Simulation summary

Calculations on a neutral V atom interacting with a neutral Rb atom in vacuum (ΔE = E_pair − ΣE_atom, lowest electronic state identified) with scalar-relativistic PBE0 (remark: not checked against measurements) yield a pair potential V(r) at r = 1.2 Å of 55.05 eV, a pair potential V(r) at r = 1.3 Å of 36.84 eV, a pair potential V(r) at r = 1.4 Å of 24.79 eV, a pair potential V(r) at r = 1.5 Å of 16.69 eV, a pair potential V(r) at r = 1.6 Å of 11.21 eV and a pair potential V(r) at r = 1.8 Å of 5.086 eV.

Calculations on the gas-phase reaction Ir(EtCp)(chd) + H2 → IrH(chd) + EtCpH (chd: 1,3-cyclohexadiene) with ωB97M(2)//PBE0-D3(BJ) (remark: not checked against measurements; the saddle lies below the separated products; oxidative addition wasn't searched) yield an enthalpy of activation at 298 K (one step, relative to separated reactants) of 166.8 kJ/mol.

With ωB97M-V//ωB97X-D3(BJ), we obtain for the RuI(CO)₂ + I⁺ + 2e⁻ channel in the electron ionization of gas-phase RuI₂(CO)₂ (remark: not checked against measurements; includes a large, rough spin-orbit shift) a thermochemical reaction threshold ΔE(0 K) of 12.23 eV.

With optB88-vdW//rev-vdW-DF2, we obtain for BN adsorbed on the Al/Ir-terminated IrAl(110) surface (remark: the same calculation in rev-vdW-DF2 missed its lab check) a formation energy (gas-phase references: BH₃, NH₃, H₂) of -0.72 eV.

With HSE06 ΔSCF on r²SCAN+rVV10 geometries, we obtain for an Al atom (bonded to 3 C, and to O of the surface) of intact adsorbed AlEt3 on SiO₂(101) (α-cristobalite, OSiMe3: 2.4 nm⁻², OH: 2.4 nm⁻²) (areal coverage of 0.61 per square nanometer) (remark: its lab check passed, but had no case like this; one of several forms of this termination; its calibration, in a metal, may not carry over) an Al 2p3/2 BE (vs. E_vac of the adsorbate-free surface, one-point calibration to experiment) of 76.82 eV.

With r2SCAN meta-GGA, we obtain for an O atom (of a hydroxyl; neighbours In at 2.27 Å (which has 6 O), In at 2.27 Å (5 O), In at 2.40 Å (5 O); H at 0.987 Å; 0.99 Å from the defect) at an O vacancy holding two H (charge +2; as one H on metal and a hydroxyl; the missing O was bonded to 3 In; nearest metals In at 1.9 Å, In at 2.1 Å, In at 2.3 Å, In at 3.1 Å and Ga at 3.3 Å) in amorphous mixed oxide of indium, gallium and zinc in the atomic proportions 2:1:1 (remark: such values missed their lab check; a learned potential made the glass; the sign means little, as η is near 1) an electric quadrupole coupling constant C_Q of the O-17 nucleus of -4.84 MHz and a quadrupolar asymmetry parameter η_Q of 0.89.

With r²SCAN+rVV10//rev-vdW-DF2, we obtain for RuO4 adsorbed on Ru(0001) precovered with 5.9 CO per nm² (1.02 nm² cell) (remark: the same calculation in rev-vdW-DF2 missed its lab check on clean surfaces; a pose with a barely broken bond is lower; an adsorbed state may be short-lived; it may split as it lands) a ΔE_ads (negative for stable adsorption) of -3.28 eV.

Calculations on the gas-phase reaction HfCp2Cl2 + SiH(NH2)3 → HfHCpCl2 + Si(NH2)3(cyclo[CHCHCHCHCH]) (second reactant: a molecular model of a hydride on nitride; surface modeled: silicon nitride) with PW6B95-D3(BJ)//ωB97X-D3(BJ) (remark: not checked against measurements; the saddle lies below the separated products) yield an enthalpy of activation at 298 K (singlet pathway, from separated reactants) of 162.6 kJ/mol.

With r²SCAN-D4/SMD//B3LYP-D4, we obtain for Si-Si scission by OH⁻(aq) (Si model cluster: Si(SiH₃)F₂-SiH₃) (3 extra explicit H2O, [etchant] = 1 M, associative pathway) (remark: this method missed its lab check; the change with temperature is unreliable) a log10(k_Eyring/s⁻¹) per bond at 80 °C with 1 mol/L etchant of 6.9.

With LAK on r²SCAN geometries, we obtain for an O atom (bonded to 4 In; 2.94 Å from the defect) at interstitial H (charge -1; as H on metal; nearest metals In at 1.8 Å, In at 1.9 Å, In at 3.2 Å, In at 3.3 Å and In at 3.4 Å) in amorphous In₂O₃ (a-In₂O₃) (remark: such values missed their lab check; a learned potential made the glass; usually not the lowest form at this charge; includes a lasting rearrangement of the glass) an electric quadrupole coupling constant C_Q of the O-17 nucleus of -1.00 MHz.

Calculations on the Si vacancy on the Si-terminated (011) surface of MnP-type NiSi (bulk-truncated surface, most stable termination) with DFT (PBEsol) (remark: not checked against measurements) yield a ΔE_f^eff vs. stoichiometric bulk at 300 °C of 0.66 eV.

Calculations on the reaction Ru(EtCp)(dmpd) → Ru(EtCp)* + dmpd* (Ru(EtCp)(dmpd) = (2,4-dimethylpentadienyl)(ethylcyclopentadienyl)ruthenium) on bare TiN(100) (1.16 nm² cell) with RPBE//r²SCAN+rVV10 (remark: r2SCAN+rVV10 missed its lab check on barriers; a higher saddle may lie on the way; crowded by its periodic images; its electronic state is in doubt) yield a reaction barrier from the adsorbed state of 2.32 eV.